compound  symmetry  system  theory  remark  result
WReSSe$_3$  Pmn2$_1$  -  HSE06  -  density of states within about 0.4 eV of the Fermi level 0.301 states/eV per atom
MgNiPdAl  I4/mmm  -  HSE06  -  density of states within about 0.4 eV of the Fermi level 0.344 states/eV per atom; highest zone-centre vibration of the computed cell 335.3 cm⁻¹; energy of mixing from MgNi2Al and MgPd2Al in the P4/mmm structure 21.70 meV/atom
SrNbP2O8  C2/m  -  r2SCAN+D3(BJ)-ATM  -  density of states within about 0.4 eV of the Fermi level 0.370 states/eV per atom
YIn  R$\bar{3}$m  -  LDA  -  density of states within about 0.4 eV of the Fermi level 0.544 states/eV per atom
ZrCuSi  P$\bar{6}$m2  -  r2SCAN  -  density of states within about 0.4 eV of the Fermi level 0.506 states/eV per atom; Drude plasma energy (along c) 4.357 eV; resistivity times mean free path, ρλ (mean over directions) 11.96 10⁻¹⁶ Ω m²; resistivity times mean free path, ρλ (in the basal plane) 11.68 10⁻¹⁶ Ω m²; resistivity times mean free path, ρλ (along c) 12.57 10⁻¹⁶ Ω m²
Mg4Hg3O7  I4/mmm  -  AM05  -  density of states within about 0.4 eV of the Fermi level 0.088 states/eV per atom
BaZn$_2$  P6/mmm  -  vdW-DF3-opt2  -  density of states within about 0.4 eV of the Fermi level 0.862 states/eV per atom
Mo$_2$Ru$_2$CoIrSi$_6$  Fmm2  -  r2SCAN  -  density of states within about 0.4 eV of the Fermi level 0.423 states/eV per atom; highest zone-centre vibration of the computed cell 382.1 cm⁻¹; energy of mixing from MoRuCoSi3 and MoRuIrSi3 in the Pmm2 structure -0.719 meV/atom
Ge2Si3C2  R3m  at 2 GPa  r2SCAN  -  density of states within about 0.4 eV of the Fermi level 0.132 states/eV per atom
CoNi$_3$Si$_8$  Pm$\bar{3}$m  ε_[110] = -0.75%, uniaxial  PBEsol  -  density of states within about 0.4 eV of the Fermi level 0.171 states/eV per atom; energy relative to the unstrained cell 0.506 meV/atom; uniaxial stress, positive in tension -1.660 GPa
VZr$_2$Se$_5$S  Cm  -  rVV10  -  density of states within about 0.4 eV of the Fermi level 0.474 states/eV per atom; spin polarisation near the Fermi level 72.22 %; shear modulus (Hill average) 20.66 GPa; Young's modulus (Hill average) 52.20 GPa; highest zone-centre vibration of the computed cell 296.1 cm⁻¹; largest spin moment on one atom 1.242 μB
Pd$_3$CoAg$_2$  P4/mmm  -  rVV10  -  density of states within about 0.4 eV of the Fermi level 0.817 states/eV per atom; spin polarisation near the Fermi level -52.34 %; largest spin moment on one atom 2.003 μB
Sn$_4$Ge$_7$Si  P3m1  -2% (0001) biaxial strain  BLYP  -  density of states within about 0.4 eV of the Fermi level 0.207 states/eV per atom; mean in-plane stress, positive in tension -1.997 GPa
Ba$_3$Fe$_2$PbO$_9$  P$\bar{3}$m1  -  PBEsol+SOC  not the ground state  density of states within about 0.4 eV of the Fermi level 0.264 states/eV per atom; largest spin moment on one atom 3.082 μB; largest orbital moment on one atom, in size 0.017 μB
Sr$_2$NiAgSi$_6$  Amm2  -  r2SCAN  -  density of states within about 0.4 eV of the Fermi level 0.298 states/eV per atom; highest zone-centre vibration of the computed cell 373.3 cm⁻¹; energy of mixing from SrAgSi3 and SrNiSi3 in the I4mm structure -12.03 meV/atom
ordered PbSi$_{0.5}$Ge$_{1.5}$  P3m1  -  PBEsol  -  density of states within about 0.4 eV of the Fermi level 0.176 states/eV per atom